With MS1, we obtain for BaI4 (100) (P-1) (thickness t = 17.2 Å) an ionisation energy of 6.1 eV.

With HSE, we obtain for Ba2CdP2 (100) (Cmc21) (thickness t = 6.7 Å) an ionisation energy of 3.7 eV.

With HISS, we obtain for a freestanding sheet of RhTeBr (P3m1) (3 monolayers) (remark: doubtful) an ionisation energy of 5.1 eV.

With HISS, we obtain for the (11-20) surface of Hg2Zn3SeTe4 (R3m) (4.4 Å film) an ionisation energy of 6.1 eV.